Calculated properties

According to r2SCAN, Ag₂Zn₅ (R3̄m) has a reflectance at a wavelength of 450 nm of 75 %, a reflectance at a wavelength of 550 nm of 71 %, a reflectance at a wavelength of 633 nm of 74 % and a reflectance at a wavelength of 650 nm of 75 %.
According to r2SCAN, Y₂Cu₄GeSi₃ (P4̄m2) has a reflectance at a wavelength of 450 nm of 55 %, a reflectance at a wavelength of 550 nm of 52 %, a reflectance at a wavelength of 633 nm of 48 % and a reflectance at a wavelength of 650 nm of 47 %.
At the r2SCAN level, Cu₅AuGe (Cmmm) shows a reflectance at a wavelength of 450 nm of 52 %, a reflectance at a wavelength of 550 nm of 65 %, a reflectance at a wavelength of 633 nm of 70 % and a reflectance at a wavelength of 650 nm of 71 %.
According to r2SCAN, Pt₂SnSi (Pmmn) has a reflectance at a wavelength of 450 nm of 58 %, a reflectance at a wavelength of 550 nm of 56 %, a reflectance at a wavelength of 633 nm of 56 % and a reflectance at a wavelength of 650 nm of 56 %.
According to r2SCAN, LuNiGa (Pnma) has a reflectance at a wavelength of 450 nm of 47 %, a reflectance at a wavelength of 550 nm of 55 %, a reflectance at a wavelength of 633 nm of 59 % and a reflectance at a wavelength of 650 nm of 59 %.
According to r2SCAN, Fe₂NiPt₃ (Cmmm) has a reflectance at a wavelength of 450 nm of 64 %, a reflectance at a wavelength of 550 nm of 62 %, a reflectance at a wavelength of 633 nm of 62 % and a reflectance at a wavelength of 650 nm of 62 %.
At the r2SCAN level, Au₃Cd₅ (I4/mcm) shows a reflectance at a wavelength of 450 nm of 80 %, a reflectance at a wavelength of 550 nm of 81 %, a reflectance at a wavelength of 633 nm of 82 % and a reflectance at a wavelength of 650 nm of 82 %.
At the r2SCAN level, NiGaGe (F4̄3m) shows a reflectance at a wavelength of 450 nm of 66 %, a reflectance at a wavelength of 550 nm of 45 %, a reflectance at a wavelength of 633 nm of 40 % and a reflectance at a wavelength of 650 nm of 41 %.
According to r2SCAN, LiNdGe₂ (Pnma) has a reflectance at a wavelength of 450 nm of 46 %, a reflectance at a wavelength of 550 nm of 45 %, a reflectance at a wavelength of 633 nm of 45 % and a reflectance at a wavelength of 650 nm of 45 %.
According to r2SCAN, VPtAl₂ (P4/mmm) has a reflectance at a wavelength of 450 nm of 42 %, a reflectance at a wavelength of 550 nm of 43 %, a reflectance at a wavelength of 633 nm of 44 % and a reflectance at a wavelength of 650 nm of 46 %.
According to r2SCAN, Ag4ZnAl7 (P-3m1) has a reflectance at a wavelength of 450 nm of 73 %, a reflectance at a wavelength of 550 nm of 75 %, a reflectance at a wavelength of 633 nm of 81 % and a reflectance at a wavelength of 650 nm of 81 %.
According to r2SCAN, Ca₃Cu₂Ga₇ (R3̄m) has a reflectance at a wavelength of 450 nm of 59 %, a reflectance at a wavelength of 550 nm of 60 %, a reflectance at a wavelength of 633 nm of 66 % and a reflectance at a wavelength of 650 nm of 66 %.
At the r2SCAN level, Ca₂LaPd₄Ga₂ (C2/m) shows a reflectance at a wavelength of 450 nm of 44 %, a reflectance at a wavelength of 550 nm of 47 %, a reflectance at a wavelength of 633 nm of 58 % and a reflectance at a wavelength of 650 nm of 60 %.
At the r2SCAN level, In5Sb (Amm2) shows a reflectance at a wavelength of 450 nm of 81 %, a reflectance at a wavelength of 550 nm of 82 %, a reflectance at a wavelength of 633 nm of 82 % and a reflectance at a wavelength of 650 nm of 82 %.
According to r2SCAN, Mg₄Rh₃ (I4/mmm) has a reflectance at a wavelength of 450 nm of 49 %, a reflectance at a wavelength of 550 nm of 54 %, a reflectance at a wavelength of 633 nm of 57 % and a reflectance at a wavelength of 650 nm of 58 %.
At the r2SCAN level, Ta₂V₃Si (R3̄m) shows a reflectance at a wavelength of 450 nm of 56 %, a reflectance at a wavelength of 550 nm of 61 %, a reflectance at a wavelength of 633 nm of 56 % and a reflectance at a wavelength of 650 nm of 55 %.
At the r2SCAN level, Ni₂GaAl (Fm3̄m) shows a reflectance at a wavelength of 450 nm of 46 %, a reflectance at a wavelength of 550 nm of 31 %, a reflectance at a wavelength of 633 nm of 35 % and a reflectance at a wavelength of 650 nm of 36 %.
At the r2SCAN level, HfGa₂Al₆ (C2/m) shows a reflectance at a wavelength of 450 nm of 74 %, a reflectance at a wavelength of 550 nm of 74 %, a reflectance at a wavelength of 633 nm of 72 % and a reflectance at a wavelength of 650 nm of 72 %.
According to r2SCAN, NdMg₂Cu₉ (P6₃/mmc) has a reflectance at a wavelength of 450 nm of 59 %, a reflectance at a wavelength of 550 nm of 64 %, a reflectance at a wavelength of 633 nm of 76 % and a reflectance at a wavelength of 650 nm of 77 %.
According to r2SCAN, Ti3FeCo2 (P4/mmm) has a reflectance at a wavelength of 450 nm of 52 %, a reflectance at a wavelength of 550 nm of 51 %, a reflectance at a wavelength of 633 nm of 52 % and a reflectance at a wavelength of 650 nm of 52 %.
According to r2SCAN, CuZnGa (F4̄3m) has a reflectance at a wavelength of 450 nm of 60 %, a reflectance at a wavelength of 550 nm of 69 %, a reflectance at a wavelength of 633 nm of 83 % and a reflectance at a wavelength of 650 nm of 84 %.
According to r2SCAN, ScZr3Mo8 (R3m) has a reflectance at a wavelength of 450 nm of 62 %, a reflectance at a wavelength of 550 nm of 66 %, a reflectance at a wavelength of 633 nm of 65 % and a reflectance at a wavelength of 650 nm of 65 %.
According to r2SCAN, Ca₃Ag₂Ga₉ (Immm) has a reflectance at a wavelength of 450 nm of 62 %, a reflectance at a wavelength of 550 nm of 64 %, a reflectance at a wavelength of 633 nm of 64 % and a reflectance at a wavelength of 650 nm of 63 %.
At the r2SCAN level, Ba₂CaAuO₆ (Fm3̄m) shows a reflectance at a wavelength of 450 nm of 17 %, a reflectance at a wavelength of 550 nm of 15 %, a reflectance at a wavelength of 633 nm of 12 % and a reflectance at a wavelength of 650 nm of 11 %.
According to r2SCAN, Y2Ir2Sn (C2/c) has a reflectance at a wavelength of 450 nm of 45 %, a reflectance at a wavelength of 550 nm of 46 %, a reflectance at a wavelength of 633 nm of 47 % and a reflectance at a wavelength of 650 nm of 47 %.
At the r2SCAN+rVV10 level, InSn₅Se₆ (C2/m) shows a reflectance at a wavelength of 450 nm of 66 %, a reflectance at a wavelength of 550 nm of 59 %, a reflectance at a wavelength of 633 nm of 56 % and a reflectance at a wavelength of 650 nm of 55 %.
According to r2SCAN, LaMn2Al2C (P4/mmm) has a reflectance at a wavelength of 450 nm of 48 %, a reflectance at a wavelength of 550 nm of 48 %, a reflectance at a wavelength of 633 nm of 53 % and a reflectance at a wavelength of 650 nm of 55 %.
According to r2SCAN, CaPd₂Al₄ (P4₂/mnm) has a reflectance at a wavelength of 450 nm of 59 %, a reflectance at a wavelength of 550 nm of 65 %, a reflectance at a wavelength of 633 nm of 67 % and a reflectance at a wavelength of 650 nm of 67 %.
At the r2SCAN level, pyrochlore Cu₂Hg₂SF₆ shows a reflectance at a wavelength of 450 nm of 9 %, a reflectance at a wavelength of 550 nm of 7 %, a reflectance at a wavelength of 633 nm of 9 % and a reflectance at a wavelength of 650 nm of 9 %.
According to r2SCAN, PrCr₂Si₂C (P4/mmm) has a reflectance at a wavelength of 450 nm of 47 %, a reflectance at a wavelength of 550 nm of 48 %, a reflectance at a wavelength of 633 nm of 45 % and a reflectance at a wavelength of 650 nm of 46 %.
According to r2SCAN, Mn₂Fe₅Al (I4/mmm) has a reflectance at a wavelength of 450 nm of 55 %, a reflectance at a wavelength of 550 nm of 64 %, a reflectance at a wavelength of 633 nm of 65 % and a reflectance at a wavelength of 650 nm of 65 %.
At the r2SCAN level, BaCa2Ge2 (P21/m) shows a reflectance at a wavelength of 450 nm of 50 %, a reflectance at a wavelength of 550 nm of 48 %, a reflectance at a wavelength of 633 nm of 44 % and a reflectance at a wavelength of 650 nm of 43 %.